| Formula | Symmetry | System | Theory | Remark | Isotropic hyperfine coupling constant a_iso for ¹¹⁵In [MHz] | b(¹¹⁵In) (A∥ = a + 2b) [MHz] |
|---|---|---|---|---|---|---|
| Ga1 In1 O4 Zn1 | P2/m, #10 | Mn substituting for Ga (Mn(Ga)), Ga and Zn ordered in rows, charge 0, spin 2, about Cs symmetry, nucleus: In with 6 O at 2.15 to 2.27 Å, 3.66 Å from the atom with the most spin | r²SCAN on HSE06 geometries | the isotropic part lacks core polarization | 10.9 | 0.73 |
| c-In2O3 | - | Ge substituting for In neighboring an interstitial F atom (Ge(In)–F(i)), charge +1, spin 1/2, on the In site with 6 O at a mean 2.18 Å, about C1 symmetry, nucleus: In with 6 O at 2.10 to 2.37 Å, 2.37 Å from the atom with the most spin | DD-PBE0 on HSE06 geometries | a lower, rearranged state exists; the isotropic part lacks core polarization | -34.7 | -1.53 |
| cubic InP | F-43m, #216 | P self-interstitial (P(i)), charge +2, spin 1/2, about C3v symmetry, nucleus: In with 4 P at 2.55 to 2.57 Å, 5.76 Å from the atom with the most spin | DFT-HSE06 | this charge is never the stable one; the isotropic part lacks core polarization | 30.1 | 5.92 |
| diamond cubic Si | - | In–vacancy pair (In(Si)–Va(Si)), charge -2, spin 1/2, about C2h symmetry, nucleus: In with 6 Si at 2.81 to 2.83 Å, part of the defect, 2.83 Å from the atom with the most spin | DFT-HSE06 | the isotropic part lacks core polarization | -340 | 5.87 |